Compound  Symmetry  System  observed  Theory  EA [eV]
Ba2AgF8(112) surface  Immm  top layer F, then Ba, from the bulk band edges  -  DFT (r2SCAN)  6.25
ordered Hg0.125Cd0.875Te(110) surface  F-43m  top layer HgCd3Te4, then Cd4Te4, from the bulk band edges  -  hybrid DFT (HSE06)  4.42
α-Si3N4  P31c  (0001) surface, ending in 3 N over Si3N, from the bulk band edges  Si3N4 (amorphous): electron affinity 2.1 eV  hybrid DFT (HSE06)  1.37
NiO2  R-3m  (0001) surface, ending in O over Ni, from the bulk band edges  -  hybrid DFT (HSE06)  6.90
MgGa2F6(31-1) surface  C2/c  top layer a half-occupied layer of F, then F, a half-occupied layer of F and F, from the bulk band edges  -  DFT (r2SCAN)  3.77
Sc2V3O8(01-1) surface  P-1  top layer O, then O and ScV, from the bulk band edges  -  r2SCAN+U  4.11
BaAg2MgV2O8  P-3  (10-10) surface, ending in AgO (out of AgVO2) over VO (out of AgVO2) and O, from the bulk band edges  -  hybrid DFT (HSE06)  2.86
AgInAl4Te8(001) surface  C2  top layer Te, then Al, Te, Te and InAl, from the bulk band edges  -  r2SCAN+rVV10  4.35
BaGe(AsO4)2(11-2) surface  C2/m  top layer O, then O, O, O and BaGeAs2, from the bulk band edges  -  DFT (r2SCAN)  4.28
La2MoO6(101) surface  I-42m  top layer La, then O, from the bulk band edges  -  hybrid DFT (HSE06)  1.68
Ca2Sn3O8(001) surface  C2/m  top layer Ca, then 2 O, from the bulk band edges  -  DFT (r2SCAN)  2.65
y-YDS(103) surface  -  top layer Si (out of SiO2), then a half-occupied layer of Y2O3, 2 O (out of SiO2) and SiO2, from the bulk band edges  -  hybrid DFT (HSE06)  -0.23